At the r2SCAN level, orthorhombic Fe2Co2SiGe (Pmn21) shows an average nearest-neighbor distance around Ge (CN = 10) of 2.501 Å.